DFT results

According to r2SCAN, Sc4SbN3 [P63/mmc] has a mean onsite force constant of the scandium atoms of 200 N/m, a mean onsite force constant of the antimony atoms of 113 N/m and a mean onsite force constant of the nitrogen atoms of 176 N/m.